| Formula | Symmetry | Method | Remark | Result |
|---|---|---|---|---|
| monoclinic Sc₄Mg₅Pd₂ | P2/m, monoclinic | DFT (r2SCAN) | - | ε_2 at 3 eV excluding the intraband (Drude) term 8.3; ε_2 at 5 eV excluding the intraband (Drude) term 6.5 |
| monoclinic SmBi₃S₆ | P2₁/m, monoclinic | r²SCAN+rVV10 | 4f levels left out | energy above the hull (EAH) 7 meV/atom; density ρ 6.35 g/cm3; formation enthalpy with spin-orbit coupling -0.862 eV/atom |
| rhombohedral RbNaSn₂Br₆ | R3, rhombohedral | r²SCAN + spin-orbit coupling | - | r2SCAN E_g w/ SOC 1.71 eV |
| monoclinic Mg₂ScHf₃N₆ | C2/m, monoclinic | DFT (r2SCAN) | - | mean atomic volume 11.3 Å3/atom |
| orthorhombic Sr₂Ir₃Sb₄ | Fmmm, orthorhombic | DFT (r2SCAN) | - | mean Bader basin volume V_Bader of Sr 18.9 Å³; mean Bader basin volume V_Bader of Ir 22.6 Å³; mean Bader basin volume V_Bader of Sb 27.7 Å³ |
| monoclinic K₃Ce₂HfS₆ | C2/m, monoclinic | hybrid DFT (HSE06) | - | calculated bandgap energy 0.00 eV |
| rhombohedral Li₄CaP₂ | R3̄m, rhombohedral | DFT (r2SCAN) | - | energy above the hull (EAH) 4 meV/atom; cohesive energy 3.13 eV/atom; density ρ 1.86 g/cm3 |
| tetragonal Ba₅Zn₄Ga | P4/mmm, tetragonal | DFT (r2SCAN) | - | mean Bader basin volume V_Bader of Ba 31.0 Å³; mean Bader basin volume V_Bader of Zn 36.3 Å³; mean Bader basin volume V_Bader of Ga 38.2 Å³ |
| tetragonal PdB₂O₄ | I4̄2d, tetragonal | hybrid DFT (HSE06) | - | calculated bandgap energy 2.93 eV |
| cubic Rb₆CeCl₈ | Fm3̄m, cubic | r²SCAN+U | - | calculated bandgap energy 0.00 eV |
| rhombohedral NaPb₂GaO₆ | R3, rhombohedral | DFT (r2SCAN) | - | electron occupation of the 4p subshell per gallium atom 0.7; centre of gravity of the occupied Ga 4p states with respect to the top of the valence band -2.87 eV; electron occupation of the 2p subshell per oxygen atom 4.9; centre of gravity of the occupied O 2p states with respect to the top of the valence band -1.65 eV |
| monoclinic ScAgZn₁₁ | C2/m, monoclinic | DFT (r2SCAN) | - | orbital-resolved DOS at E_F for Sc 3d (eV⁻¹ per Sc atom) 0.96; orbital-resolved DOS at E_F for Ag 4d (eV⁻¹ per Ag atom) 0.038; orbital-resolved DOS at E_F for Zn 3d (eV⁻¹ per Zn atom) 0.006 |